First-principles data

crystal	space group	method	calculated least direct gap [eV]
WCs2Cl6	I4/mmm, #139	r2SCAN+rVV10	0.28
NaVMoO6	P1	HSE06	3.32
ordered BiI0.75Br0.25	Cm, #8	HSE06	1.18
Sn3AgSbTe5	R3m, #160	HSE06	0.23